First-principles data

HfO2, primary knock-on hafnium atom, monoclinic baddeleyite structure, axes a < b < c, β = 99°, bonded to 7 O, 192-atom cell at 0 K, kicked along [-0.66 0.46 -1], 10° from pointing at a bonded neighbour, on a line that passes 0.4 Å from the O atom 2.2 Å ahead, one trajectory after a recoil of 61.6 eV by RPBE on r²SCAN geometries (remark: not checked against measurements) -> stored defect energy after relaxation 12.86 eV
Si2N2O, primary knock-on nitrogen atom, sinoite structure, axes c < b < a, bonded to 3 Si, 200-atom cell at 0 K, kicked along [-0.36 -1 0.1], 69° from pointing at a bonded neighbour, on a line that passes 0.2 Å from the O atom 4.1 Å ahead, one trajectory after a recoil of 17.2 eV by PBEsol on r²SCAN geometries (remark: not checked against measurements) -> stored defect energy after relaxation 9.18 eV